Within GGA-PBEsol, RuSn2 [No. 140] (+1.6% biaxial (100) strain at constant perpendicular cell length) (remark: without LO-TO splitting) is found to have a top zone-centre optical mode of 217 cm^-1.